Computed values

Q: What does r2SCAN+U give for Ga2V3O8 in C2/c?
A: The mean phonon frequency (Ga) is 244 cm-1, the mean phonon frequency (V) is 294 cm-1 and the mean phonon frequency (O) is 473 cm-1.

Task: estimate the r2SCAN result for CaAs₂O₆ in P3̄1m.
Answer: mean phonon frequency (Ca) 208 cm-1, mean phonon frequency (As) 322 cm-1 and mean phonon frequency (O) 513 cm-1

Q: What does r2SCAN+rVV10 give for CdMg₂SeS₂ in Cmc2₁?
A: The mean phonon frequency (Mg) is 259 cm-1, the mean phonon frequency (Cd) is 99 cm-1, the mean phonon frequency (Se) is 143 cm-1 and the mean phonon frequency (S) is 240 cm-1.

Q: What does r2SCAN give for BeZnSi₂N₄ in I4̄?
A: The mean phonon frequency (Zn) is 215 cm-1, the mean phonon frequency (Be) is 546 cm-1, the mean phonon frequency (Si) is 533 cm-1 and the mean phonon frequency (N) is 660 cm-1.

Q: What does r2SCAN give for Ba₆O₅F in C2/m?
A: The mean phonon frequency (Ba) is 96 cm-1, the mean phonon frequency (O) is 230 cm-1 and the mean phonon frequency (F) is 184 cm-1.

Task: estimate the r2SCAN result for Cr₃La₂O₁₂ in Fddd.
Answer: mean phonon frequency (La) 128 cm-1, mean phonon frequency (Cr) 450 cm-1 and mean phonon frequency (O) 422 cm-1

Q: What does r2SCAN+rVV10 give for Cu2HgSiTe2Se2 in C2?
A: The mean phonon frequency (Cu) is 122 cm-1, the mean phonon frequency (Hg) is 60 cm-1, the mean phonon frequency (Si) is 326 cm-1, the mean phonon frequency (Te) is 120 cm-1 and the mean phonon frequency (Se) is 155 cm-1.

Task: estimate the r2SCAN+rVV10 result for Y₂GeTe₄ in C2/m.
Answer: mean phonon frequency (Y) 128 cm-1, mean phonon frequency (Ge) 87 cm-1 and mean phonon frequency (Te) 95 cm-1